Computed values

rMS-RPBEl predicts that GaCo₆Sc₈Ge (space group I4/mmm, tetragonal) (remark: doubtful: it includes the strain energy of another functional's geometry) has an energy of mixing from Sc4Co3Ga and Sc4Co3Ge in the P4/mmm structure of -4.541 meV/atom.